{"compound": "IrPt8", "space_group": "I4/mmm", "method": "MACE-MPA-0 (machine-learned potential)", "atomic volume [Å3/atom]": 15.5}
{"compound": "VMoRu (1 0 1) surface", "space_group": "P4/nmm, #129", "system": "11.5 Å thick film", "method": "r2SCAN", "density of electronic states g(E) within roughly 0.2 eV on either side of the Fermi level [states/eV per atom]": 0.820}
{"compound": "Pd7Al3", "space_group": "C2/m", "system": "(110) surface, 11.6 Å film", "method": "r2SCAN", "specific surface energy [J/m2]": 1.76}
{"compound": "delafossite ScCuO2", "space_group": "R-3m, #166", "system": "point defect Ca_Sc, 1 in every 7 substituted", "method": "r2SCAN+D3(BJ)", "energy of substitution [eV]": 2.73}
{"compound": "Co3NiO8", "space_group": "R-3m, #166", "system": "sheet, number of layers: 2", "method": "HSE06", "valence band maximum below the vacuum level [eV]": 9.48}
{"compound": "ScHfZr6", "space_group": "Amm2, #38", "system": "point defect Nb_Hf, 1 in every 4 substituted", "method": "PBEsol", "density of electronic states g(E) within roughly 0.4 eV on either side of the Fermi level [states/eV per atom]": 1.035}
{"compound": "MgHgS2 (0 1 0) surface", "space_group": "Pmc21, #26", "system": "7.0 Å thick film", "method": "HSEsol", "computed band gap [eV]": 2.62}
{"compound": "TlI3", "space_group": "Pnma, #62", "method": "SOGGA", "remark": "doubtful: it includes the strain energy of another functional's geometry", "E_f [eV atom⁻¹]": -0.51}
{"compound": "CsZnAs (0 1 0) surface", "space_group": "C2/m, #12", "system": "8.3 Å thick film", "method": "LDA+U", "valence band maximum below the vacuum level [eV]": 2.81}
{"compound": "NbPd2 (1 1 0) surface", "space_group": "I4/mmm, #139", "system": "9.4 Å thick film", "method": "optB88-vdW", "work function Φ [eV]": 4.96}
{"compound": "MgLa2CBi", "space_group": "P4/mmm, #123", "system": "point defect In_Mg, 1 in every 6 substituted", "method": "PBEsol", "energy of substitution [eV]": 0.50}
{"compound": "Cd2Au2InSn", "space_group": "P-4m2, #115", "method": "PBEsol", "density of electronic states g(E) within roughly 0.4 eV on either side of the Fermi level [states/eV per atom]": 0.351}
{"compound": "RbMgCl3", "space_group": "P63/mmc, #194", "system": "neutral point defect V_Rb (site 2 of 2), 40 atoms per supercell", "method": "PBEsol", "remark": "doubtful: the moment doesn't fit the electron count, so bands are partly filled on this k-mesh", "computed widest gap in the density of states around E_F [eV]": 4.777, "computed E_LUMO − E_HOMO [eV]": 0.000}
{"compound": "YZrGe (1 0 0) surface", "space_group": "P4/nmm, #129", "system": "16.5 Å thick film", "method": "HSE06", "density of electronic states g(E) within roughly 0.2 eV on either side of the Fermi level [states/eV per atom]": 0.670}
{"compound": "Ta6CrAlC4", "space_group": "P-6m2, #187", "system": "neutral point defect Al_Ta (site 1 of 3), 48 atoms per supercell", "method": "r2SCAN", "mean outward NN displacement Δr around the defect [Å]": -0.025, "maximum host-atom displacement [Å]": 0.051}
{"compound": "Mg3Ge2", "space_group": "P4/mbm, #127", "method": "TM", "E_f [eV atom⁻¹]": -0.18}
{"compound": "K3WO3F3", "space_group": "R3", "method": "RS-DDH", "computed widest gap in the density of states around E_F [eV]": 8.584, "computed E_LUMO − E_HOMO [eV]": 8.584, "lab value": "K3WO3F3 (monoclinic, Cm): band gap 4.3 eV (298 K)"}
{"compound": "AgAl3 (1 0 0) surface", "space_group": "Pmmn, #59", "system": "5.8 Å thick film", "method": "vdW-DF-cx", "remark": "doubtful", "work function Φ [eV]": 3.96}
{"compound": "Ag3CuAl3 (1 1 0) surface", "space_group": "I4mm, #107", "system": "6.3 Å thick film", "method": "HISS", "remark": "doubtful", "density of electronic states g(E) within roughly 0.2 eV on either side of the Fermi level [states/eV per atom]": 0.267}
{"compound": "Hf5C4N", "space_group": "Immm", "method": "PET-OMat-S (machine-learned potential)", "lowest Γ-point phonon frequency excluding acoustic modes (imaginary reported as negative) [cm-1]": 98.93}
{"compound": "Ba5In2Sn", "space_group": "Fmmm, #69", "system": "point defect Sb_Sn, 1 in every 4 substituted", "method": "PBEsol", "density of electronic states g(E) within roughly 0.4 eV on either side of the Fermi level [states/eV per atom]": 1.046}
{"compound": "ScHf2NiCu2Al3", "space_group": "Amm2, #38", "method": "PBEsol", "density of electronic states g(E) within roughly 0.4 eV on either side of the Fermi level [states/eV per atom]": 0.610}
{"compound": "MgHg2STeSe", "space_group": "P1, #1", "method": "revTPSS", "computed band gap [eV]": 0.22}
{"compound": "Co4Ga3Al (1 1 0) surface", "space_group": "P4/mmm, #123", "system": "4.0 Å thick film", "method": "HISS", "net magnetization [Bohr magnetons per atom]": 0.85}